hybrid DFT (HSE06) predicts that NiCu2In (P4/mmm) has a calculated energy gap of 0.0 eV.

DD-RSH-CAM gives BeHgZn2S4 (R3m) (+1.5% uniaxial strain along [1-100]) a calculated energy gap of 2.5 eV.

DFT-PBEsol gives Ra4BiP3H4 (#160) a formation energy of -0.6 eV atom⁻¹.

DFT (LDA) gives ordered In0.4Al0.6As0.6Sb0.4 (#160) (remark: doubtful: it includes the strain energy of another functional's geometry) a formation energy of -0.2 eV atom⁻¹.

DFT-PBEsol gives Be2SnSiP4 (I-4) (+3% biaxial strain in the (001) plane) (remark: doubtful) an orientationally averaged electronic relative permittivity εr,∞ of 10.77 and an orientationally averaged refractive index in the long-wavelength limit of 3.281.

SevenNet-0 (machine-learned potential) predicts that ScPtNiCu (#47) (remark: without LO-TO splitting) has a highest-frequency Γ mode without LO–TO splitting of 219 cm^-1.

PET-MAD-S 1.6 (machine-learned potential) gives Hf2ZrTi3N6 (#12) ([100] axis strained uniaxially by -1.6%) a lowest Γ-point phonon frequency excluding acoustic modes (imaginary reported as negative) of 109.1 cm^-1.

DFT (LDA) predicts that AlNbO4 (F-43m) has an electron effective mass of 2.26 mₑ.

DFT (r2SCAN) predicts that Nb2TiSnS8 (P-1) (+1.5% uniaxial strain along [001]) has an electronic density of states near the Fermi level (within about 0.4 eV) of 0.418 states/eV per atom.

DFT (LDA) gives orthorhombic GeS (Pnma) (+1.6% uniaxial strain along [001]) (remark: doubtful: it relaxed to a cell whose proportions differ from the given one's by over 8%; without LO-TO splitting) a highest-frequency Γ mode without LO–TO splitting of 317 cm^-1.

SCAN gives SrZnPt2Sn (#119) a formation energy of -0.9 eV atom⁻¹.

optB88-vdW gives AlAsSnSe (P3m1) an electron effective mass of 0.15 mₑ.

EV93 predicts that MgGa2SiO6 (R3) has an orientationally averaged electronic relative permittivity εr,∞ of 3.588, an orientationally averaged refractive index in the long-wavelength limit of 1.894 and a linear birefringence (e-ray index minus o-ray index) of -0.022.

DD-r2SCANH gives CsI2 (C2/m) (+1% biaxial strain in the (100) plane) a calculated Eg (direct) of 3.297 eV.

HSEsol gives NaAlHfO4 (I-4) a calculated Eg (direct) of 5.737 eV and a directionally averaged hole effective mass (harmonic mean) of 3.555 mₑ.

DFT (LDA) predicts that Sn2GeSi5 (Cmm2) has a bulk modulus B0 of 77 GPa.

DFT (LDA) gives CuAuAg4 (#12) a θD from elastic constants of 232.9 K.

DFT-PBEsol gives In2Al5Sb7 (#160) a bulk modulus B0 of 50 GPa.

DFT (LDA) gives ordered ZrRhAs0.5P0.5 (#115) a mixing energy relative to ZrRhAs and ZrRhP in the F-43m structure of 4.185 meV per atom.

PET-OMAD-S (machine-learned potential) gives Mo2IrNi (#123) a VRH shear modulus G of 133.5 GPa, a Hill-averaged Young's modulus of 344.0 GPa, a C11 of 372.4 GPa, a C12 of 235.9 GPa, a C13 of 193.5 GPa and a C33 of 452.0 GPa.

DFT-PBEsol gives Ti4GaAlN2 (P-6m2) a bulk modulus B0 of 169 GPa.

mBEEF predicts that FrLiHgTeSe (#20) has a volume per atom of 33 Å³/atom.

SOGGA11 predicts that B2PAs (#115) (pressurized to 4 GPa) has a volume per atom of 12 Å³/atom.

DFT-PBEsol gives Sc4CuAg3 (#229) an electronic density of states near the Fermi level (within about 0.4 eV) of 0.982 states/eV per atom, a VRH shear modulus G of 33.32 GPa, a Hill-averaged Young's modulus of 89.29 GPa, a highest Γ-point phonon frequency of the simulation cell of 226.7 cm^-1, a mixing energy relative to ScAg and ScCu in the Pm-3m structure of 17.58 meV per atom and a VRH Poisson's ratio of 0.340.